We ran HSE06 on a (001) slab of CdS (P42/mnm) (t_film = 10.4 Å) and found that its surface formation energy is 0.45 J/m^2.
When the (110) surface of CsBeCl3 (C2/m) (20.9 Å film) is calculated with HSE12 (remark: doubtful: it includes the strain energy of another functional's geometry), the surface formation energy is 0.10 J/m^2.
We ran PBEsol on the (100) surface of SrMnSb2 (P4/nmm) (4.4 Å film) (remark: not the ground state) and found that its surface formation energy is 0.64 J/m^2.
We ran HSE06 on a (110) slab of half-Heusler MnRhSb (t_film = 6.4 Å) (remark: doubtful: it includes the strain energy of another functional's geometry) and found that its surface formation energy is 1.15 J/m^2.